r²SCAN+rVV10 gives the reaction O-AlMe(OiPr)* + N2O → O-Al(OMe)(OiPr)* + N2 (oxidant's insertion; following O-H* + AlMe2(OiPr) → O-AlMe(OiPr)* + CH4; the grafted Al is bonded to one O and one OH of the surface) on hydroxylated α-cristobalite SiO2(101) (single silanols, 4.9 OH/nm²) (simulation cell of area 1.63 nm²) an outward dipole moment change Δμ per cell after the reaction step, relative to the surface before it, excluding any gas-phase product of -0.05 e Å.
r²SCAN+rVV10 predicts that the reaction Si-H* + Sn(iPr)(NMe2)3 → Si-Sn(iPr)(NMe2)2* + HNMe2 (ligand exchange on a hydrogen-ended surface) on Si(100)-(2×1):H (one H per dimer atom) (simulation cell of area 1.18 nm²) has a change in the supercell dipole moment along the outward surface normal from the pre-reaction surface to the TS of 0.79 e Å, a net Hirshfeld charge on the reacting Si centre at the saddle point of -0.04 e, a net Hirshfeld charge on the reacting H centre at the saddle point of -0.01 e, a net Hirshfeld charge on the reacting Sn centre at the saddle point of 0.63 e, a net Hirshfeld charge on the reacting N centre at the saddle point of -0.12 e and an outward dipole moment change Δμ per cell after the reaction step, relative to the surface before it, excluding any gas-phase product of 0.15 e Å.
r²SCAN+rVV10 predicts that the reaction PH3(g) → PH2* + H* (dissociative adsorption; PH2 goes to the Al atom and H to the N atom) at two bonded surface atoms (bare Al and bare N) on clean (11-20) AlN (simulation cell of area 1.07 nm²) has a change in the supercell dipole moment along the outward surface normal from the pre-reaction surface to the TS of 0.10 e Å and a dipole change Δp along the outward normal, adsorbed products vs. surface before the step of -0.33 e Å.
r²SCAN+rVV10 gives the reaction Al-N-H* + Si2Cl6 → Al-N-Si(SiCl3)Cl2* + HCl (next cycle's ligand exchange; following N-H* + AlMe3 → N-AlMe2* + CH4 and then N-AlMe2* + NH3 → N-AlMe(NH2)* + CH4 and then N-AlMe(NH2)* + NH3 → N-Al(NH2)2* + CH4; the grafted Al is bonded to one N and two NH2 of the surface; SiCl3 = trichlorosilyl) on β-Si3N4(0001) with 6.0 NH2 and 6.0 NH per nm² (1.50 nm² cell) an outward dipole moment change Δμ per cell after the reaction step, relative to the surface before it, excluding any gas-phase product of -0.68 e Å.
r²SCAN+rVV10 gives the etch step (*Ge)(*GeH)2Ge• + C2F6(g) → (*Ge)(*GeH)2GeF + CF3(CF2)(g) (the dangling bond taking F from C2F6) on Ge(110) with a monolayer of H (one on each outermost Ge atom) (in-plane cell area of 1.36 nm²) a Δμz per cell (TS − initial surface, z pointing out of the surface) of -0.04 e Å, a TS Hirshfeld charge (reacting Ge atom) of 0.10 e, a TS Hirshfeld charge (reacting F atom) of -0.19 e, a TS Hirshfeld charge (reacting C atom) of 0.21 e and a change in outward dipole moment per cell after the reaction step and removal of any gaseous product, relative to the surface before the step of -0.14 e Å.
r²SCAN+rVV10 gives the etch step (*Ge)(*Si)(*SiH)Ge(OH) + H2O(g) + H2O(g) → (*Si)(*SiH)Ge(OH)2 + *GeH + H2O(g) (H2O breaking the Ge-Ge back bond, with a second H2O as the proton's relay) on (2×1) Si0.5Ge0.5(100) with one hydrogen atom chemisorbed on each atom of the surface dimers (reacting Ge with initial Ge–O 1.81 Å, Ge–Si 2.40 and 2.47 Å and Ge–Ge 2.45 Å, 2.45 Å bond cleaved, 1.22 nm² supercell) (remark: one random arrangement of the alloy) a Δμz per cell (TS − initial surface, z pointing out of the surface) of 0.13 e Å and a change in outward dipole moment per cell after the reaction step and removal of any gaseous product, relative to the surface before the step of -0.07 e Å.